First-principles data

With transition-state theory on HSE06-D3(BJ)//r²SCAN+rVV10, we obtain for the etch step (*Si)2(*SiH)Si(NH2) + HF(g) → (*Si)2SiF(NH2) + *SiH2 (HF breaking the Si-Si dimer bond) on Si(100)-(2×1), with one H on each dimer atom (1.18 nm² cell) (remark: r2SCAN+rVV10 missed its lab check on barriers) a log10 of the forward rate per vacant site (s⁻¹) from the gas at a reactant partial pressure of 1 Torr and 25 °C of -17.0, a log10 of the forward rate per vacant site (s⁻¹) from the gas at a reactant partial pressure of 1 Torr and 250 °C of -8.4, a log10 of the forward rate per vacant site (s⁻¹) from the gas at a reactant partial pressure of 1 Torr and 600 °C of -3.8, a log base 10 of the per-second reaction rate constant of the adsorbed species at 25 °C of -14.5, a log base 10 of the per-second reaction rate constant of the adsorbed species at 250 °C of -2.5 and a log base 10 of the per-second reaction rate constant of the adsorbed species at 600 °C of 3.9.